Calculated properties

formula; case; functional; remark; result
amorphous In-Ga-O with In:Ga = 1:5; "Ga atom (bonded to 5 O; to 4 O without the defect; 2.87 Å from the defect) at interstitial H (charge +1; as a hydroxyl; nearest metals Ga at 2.3 Å, Ga at 2.5 Å, Ga at 2.6 Å, Ga at 2.7 Å and Ga at 2.9 Å)"; HSE06 on r2SCAN geometries; "such values missed their lab check; a learned potential made the glass"; quadrupole coupling C_Q of ⁷¹Ga -18.0 MHz
amorphous Ga-Zn-O with Ga:Zn = 5:1; "Ga atom (bonded to 5 O; to 4 O without the defect; 2.52 Å from the defect) at interstitial H (charge -1; as a hydroxyl; nearest metals Ga at 2.5 Å, Ga at 2.5 Å, Ga at 2.5 Å, Zn at 2.6 Å and Ga at 3.2 Å)"; r2SCAN; "such values missed their lab check; a learned potential made the glass; metals trap two of the electrons"; "quadrupole coupling C_Q of ⁷¹Ga 18.9 MHz; field-gradient asymmetry η 0.37"
Ga2O3 in the amorphous phase; "Ga atom (with a share of the trapped electrons; neighbours O at 1.83, 1.89 and 1.95 Å; nearest metal Ga at 2.52 Å; 1.42 Å from the defect) at an O vacancy (charge 0; the missing O was bonded to 3 Ga; nearest metals Ga at 1.4 Å, Ga at 1.8 Å, Ga at 2.2 Å, Ga at 2.8 Å and Ga at 3.0 Å)"; HSE06 on r2SCAN geometries; "such values missed their lab check; a learned potential made the glass"; "quadrupole coupling C_Q of ⁷¹Ga 19.7 MHz; field-gradient asymmetry η 0.62"
amorphous Ga-Zn oxide (Ga:Zn = 1:1); "Ga atom (bonded to 4 O; 3.40 Å from the defect) at interstitial H (charge -1; as H on metal; nearest metals Ga at 1.6 Å, Zn at 2.1 Å, Ga at 2.9 Å, Zn at 3.0 Å and Zn at 3.3 Å)"; LAK on r2SCAN geometries; "such values missed their lab check; a learned potential made the glass; usually not the lowest form at this charge"; quadrupole coupling C_Q of ⁷¹Ga 7.9 MHz
amorphous Ga-Zn-O with Ga:Zn = 2:1; "Ga atom (bonded to 5 O; 3.46 Å from the defect) at interstitial H (charge -1; as H on metal; nearest metals Zn at 1.6 Å, Ga at 1.9 Å, Ga at 2.9 Å, Ga at 2.9 Å and Ga at 3.0 Å)"; LAK on r2SCAN geometries; "such values missed their lab check; a learned potential made the glass; usually not the lowest form at this charge; the sign means little, as η is near 1"; quadrupole coupling C_Q of ⁷¹Ga -9.9 MHz
amorphous In-Ga-O with In:Ga = 1:2; "Ga atom (bonded to 5 O; to 4 O without the defect; 2.53 Å from the defect) at interstitial H (charge -1; as a hydroxyl; nearest metals Ga at 2.4 Å, Ga at 2.5 Å, Ga at 2.6 Å, Ga at 2.6 Å and In at 2.8 Å)"; HSE06 on r2SCAN geometries; "such values missed their lab check; a learned potential made the glass; metals trap two of the electrons, and in HSE06 such forms are almost never as stable as charge +1; includes a lasting rearrangement of the glass"; quadrupole coupling C_Q of ⁷¹Ga -17.7 MHz